First-principles data

When trigonal ScAl3S4F4 in P3m1 (at the lattice parameters of Al3GaS4F4) is calculated with r2SCAN+D3(BJ), the C33 is 35.38 GPa, the C44 is 8.65 GPa and the Poisson's ratio (Voigt–Reuss–Hill average) is 0.350.

We ran DFT (r2SCAN) on tetragonal CdAl2Te4 in P-42m (at the lattice parameters of ZnAl2Te4) and found that its C33 is 56.76 GPa, its C44 is 23.49 GPa, its Poisson's ratio (Voigt–Reuss–Hill average) is 0.314, its vL (polycrystal) is 3.681 km s⁻¹, its isotropic aggregate VS is 1.915 km s⁻¹ and its ΘD (elastic) is 203.6 K.

We ran DFT-PBEsol on rhombohedral LiOH (anhydrous lithium hydroxide) in R3m and found that its C33 is 106.3 GPa, its C44 is 18.31 GPa, its Poisson's ratio (Voigt–Reuss–Hill average) is 0.287, its vL (polycrystal) is 6.909 km s⁻¹, its isotropic aggregate VS is 3.776 km s⁻¹ and its ΘD (elastic) is 640.6 K.

When tetragonal Ta8Ru3Zn in P4/mmm is calculated with hybrid DFT (HSE06), the C33 is 325.4 GPa, the C44 is 118.8 GPa and the Poisson's ratio (Voigt–Reuss–Hill average) is 0.348.

We ran hybrid DFT (HSE06) on Sc2PAs in P63/mmc and found that its C33 is 194.8 GPa, its C44 is 78.80 GPa, its Poisson's ratio (Voigt–Reuss–Hill average) is 0.221, its vL (polycrystal) is 6.769 km s⁻¹, its isotropic aggregate VS is 4.052 km s⁻¹ and its ΘD (elastic) is 493.2 K.

We ran hybrid DFT (HSE06) on CoPtNi3Al3 in P4mm and found that its C33 is 221.9 GPa, its C44 is 134.1 GPa, its Poisson's ratio (Voigt–Reuss–Hill average) is 0.342, its vL (polycrystal) is 5.672 km s⁻¹, its isotropic aggregate VS is 2.780 km s⁻¹ and its ΘD (elastic) is 408.2 K.

We ran DFT (r2SCAN) on Nb3RuMo4 in P4/mmm and found that its C33 is 374.9 GPa, its C44 is 65.58 GPa, its Poisson's ratio (Voigt–Reuss–Hill average) is 0.358, its vL (polycrystal) is 5.876 km s⁻¹, its isotropic aggregate VS is 2.761 km s⁻¹ and its ΘD (elastic) is 365.4 K.

We ran DFT-PBEsol on tetragonal Y4Sc3 in I4/mmm and found that its C33 is 61.24 GPa, its C44 is 34.58 GPa, its Poisson's ratio (Voigt–Reuss–Hill average) is 0.282, its vL (polycrystal) is 4.284 km s⁻¹, its isotropic aggregate VS is 2.360 km s⁻¹ and its ΘD (elastic) is 259.0 K.